Computed values

a shorted capacitor of polar (Pca21) Hf0.5Zr0.5O2 (001) between Ti-ended TiN(111) electrodes, 8 cation planes thick, ordered alloy, rock-salt TiN strained to fit the film, abrupt single-domain model, polarization counted from cubic fluorite, with 1/2 F added for each outermost cation at its top interface, polarized away from the top interface / PBEsol with a finer k-mesh on r²SCAN+rVV10 geometries (remark: not checked against measurements; the reference film became distorted at an interface; includes any change in the interface's reconstruction) / energy change from the stoichiometric interface (relative to F2 at 0 K, uncorrected) -4.38 eV per F added